| Crystal | System | Method | Remark | Electron spin dipole-dipole part of the fine-structure parameter D [MHz] | Magnitude of the transverse zero-field splitting from dipolar spin-spin coupling alone [MHz] |
|---|---|---|---|---|---|
| hexagonal BN | defect pair of carbon at the nitrogen position and beryllium at the boron position (C(N)–Be(B)), at the measured lattice, charge 0, spin 1, about C2v symmetry | PBEsol on HSE06 geometries | such values missed their lab check; the ground state is unsure; not corrected for spin contamination | 14673 | 162 |